Computed values

formula	symmetry	system	method	remark	result
Mo2Si3C5	No. 44	(010)-oriented surface, film 22.9 angstroms in thickness	PBEsol	-	surface formation energy 1.56 J/m^2
Al8Cu2Ni2WRu3	No. 69	-	PET-OMat-S (machine-learned potential)	-	ΔEf -0.43 eV per atom
InBiSb2Te6	No. 6	-	r2SCAN+D3(BJ)	-	lattice parameter a 7.423 angstrom; cell parameter along the b axis 4.301 angstrom; c lattice constant 10.58 angstrom; ρ 6.726 g cm⁻³; ⟨dNN⟩ 2.998 angstrom; lattice angle β of the conventional cell 103.0 degrees
MgCa3C6	No. 6	-	r²SCAN	-	bulk modulus B0 71 GPa
delta3-MoN	-	Ag_{Mo} defect (site 1 of 2), 1 out of 16	HSE06	-	electronic density of states near the Fermi level (within about 0.4 eV) 0.253 states/eV per atom
RhTi2	No. 139	-	optPBE-vdW	-	electronic density of states near the Fermi level (within about 0.4 eV) 0.675 states/eV per atom
AlCo3Mn2	No. 65	(010)-oriented surface, film 11.9 angstroms in thickness	r²SCAN	-	electronic density of states near the Fermi level (within about 0.2 eV) 0.683 states/eV per atom; spin polarization near EF 25.36 %; maximum local spin moment 3.555 μ_B
Mo2WTa3	-	(100) film, slab thickness of about 9 Å, indexed in the ordered cell, Mo atoms nearest the surface replaced with Cr	r²SCAN	-	work function Φ 4.71 eV
rhombohedral Bi2Se3	-	Cl_{Se} defect (6-fold site), 1 out of 21	PET-OMat-S+D3(BJ) (machine-learned potential)	-	ΔE_sub -0.83 eV
NbWSe3Te	P3m1	As substituting for Te (site 2 of 2), 1 in 6	r²SCAN	doubtful: it includes the strain energy of another functional's geometry	ΔE_sub 0.71 eV
Cu3Ag7	No. 38	(010)-oriented surface, film 6.0 angstroms in thickness	PBEsol	-	surface formation energy 1.24 J/m^2
Pd5Rh	No. 123	(110)-oriented surface, film 7.7 angstroms in thickness	PET-MAD-S 1.6 (machine-learned potential)	-	surface formation energy 1.90 J/m^2